* InGaZnO4 (P2/m, no. 10), defect pair of fluorine on the oxygen site and a fluorine interstitial, Ga and Zn ordered in rows, charge +1, spin 1/2, on the O site with 2 Ga and 2 Zn at a mean 1.99 Å, about C1 symmetry, nucleus: O with 1 Ga at 1.81 Å and 2 Zn at 2.11 to 2.13 Å, with the most spin: hybrid DFT (HSE06) PAW-sphere p spin population of the atom 0.421 electrons
* monoclinic HfO2 (P21/c, no. 14), iron on the hafnium site, charge 0, spin 2, about C1 symmetry, nucleus: O with 1 Fe at 2.03 Å and 3 Hf at 2.18 to 2.30 Å, 2.03 Å from the atom with the most spin: hybrid DFT (HSE06) (remark: the ground state is unsure) PAW-sphere p spin population of the atom -0.032 electrons
* quartz (SiO2) (P3221, no. 154), tin on the silicon site, charge -1, spin 1/2, about C1 symmetry, nucleus: O with 1 Si at 1.58 Å and 1 Sn at 1.98 Å, 1.98 Å from the atom with the most spin: hybrid DFT (HSE06) (remark: a lower, rearranged state exists) PAW-sphere p spin population of the atom 0.028 electrons